* Si(110), each top Si atom capped by one H, after adsorption of 1.6 H nm⁻², 1.25 nm^2 surface supercell: r2SCAN+rVV10 (remark: a rebuilt layer, which a real surface needn't reach; from a provisional projection) ⟨ICOHP⟩ of intact Si–Si back bonds, before modification, surface Si sites taking up 1 added H -5.55 eV, bond-averaged ICOHP for intact back bonds from surface Si with 1 added H to neighboring Si, after modification -5.57 eV